Computed values

Crystal  Space group  Theory  Heat of formation [eV/atom]
ScHf₂N  No. 65  DFT-PBEsol  -0.96